Q: What does rev-vdW-DF2 give for the band of the wag of H bonded to Mo and Si (one mode per cell) at the reacting site after the step SiH3(NiPr2) → SiH3* + NiPr2* on uncovered (110) face of molybdenum (A_cell = 1.1 nm²) (remark: such values missed their lab check in r2SCAN+rVV10; the product may have lower forms)?
A: The harmonic normal-mode frequency is 341 cm^-1.

Q: What does RPBE at r2SCAN's lattice give for Si substituting for As next to Te substituting for As in zinc-blende GaAs [F-43m, no. 216] (charge 0, Cs symmetry, local vibrational mode: the 2nd highest of 3)?
A: The ω_harm (64-site cell, 1 k-point) is 405 cm^-1.

Q: What does rev-vdW-DF2 give for the band of the O-H stretch of OH bonded to Hf (the 2nd highest in wavenumber of 3 such; one mode per cell) at the reacting site before the step Hf-O-H* + Ti(OMe)4 → Hf-O-Ti(OMe)3* + MeOH (earlier: HfCl4 binds at O-H and loses Cl as HCl, then H2O replaces the grafted group's Cl with OH, releasing HCl (three times)) on α-cristobalite SiO2(101) surface with 4.9 single silanol groups per nm² (A_cell = 1.6 nm²) (remark: such values missed their lab check in r2SCAN+rVV10)?
A: The harmonic normal-mode frequency is 3728 cm^-1.

Task: estimate the r2SCAN+rVV10 result for the band of the bend of OH bonded to two Al (the highest in wavenumber of 3 such; one mode per cell) at the reacting site after the step O-H* + SiPh(OMe)3 → O-SiPh(OMe)2* + MeOH on (0001)-oriented α-Al2O3 with a hydroxylated surface (15.3 bridging OH sites/nm²) (A_cell = 1.4 nm²) (remark: such values missed their lab check in r2SCAN+rVV10; the product may have lower forms).
Answer: harmonic normal-mode frequency 999 cm^-1 and harmonic wavenumber after deuteration (H → D) 749 cm^-1